Formula; Case; Theory; W-N distance (bond to the leaving group) [Å]; Magnitude of the imaginary frequency [cm-1]
the second transition state in the aqueous cleavage of the W-N bond of WO2(OH)-NHWO2OH (a cluster model of the oxidised surface of a nitride of W) by HO2⁻ (keeping its O-O bond); "3 further explicit waters, etchant at 1 mol/L, a path on which the metal first binds the new group; at this point: H transfer"; B3LYP-D4/C-PCM; 2.421; 420